DFT results

TaNbMnRu [P4mm] by r2SCAN => nearest-neighbour Ta–Mn distance 2.63 angstrom, nearest-neighbour Nb–Mn distance 2.65 angstrom, nearest-neighbour Ta–Ru distance 2.71 angstrom
Ag$_6$SrGe$_2$ [P4/mmm] by r2SCAN => closest Ge–Ge contact distance 2.49 angstrom, nearest-neighbour Ag–Ge distance 2.64 angstrom, closest Ag–Ag contact distance 2.86 angstrom, nearest-neighbour Sr–Ge distance 3.40 angstrom